Calculated properties

Formula	Symmetry	Theory	Lowest Γ-point phonon frequency excluding acoustic modes (imaginary reported as negative) [cm-1]
Al5Ni	P4/mmm	EAM (force field)	82.05